First-principles data

Crystal	Space group	System	Functional	Remark	Binding energy of the complex (positive = bound) for Sn_Hf (q = 0) + F_i (q = -1) → (Sn_Hf-F_i) (q = -1) [eV]	Binding energy of the complex (positive = bound) for Sn_Hf (q = -2) + F_i (q = -1) → (Sn_Hf-F_i) (q = -3) [eV]
monoclinic HfO2	#14	Sn–F defect pair (Sn_Hf–F_i)	r2SCAN	Sn_Hf–F_i can rearrange into a lower defect; F_i can rearrange into a lower defect	0.06	0.13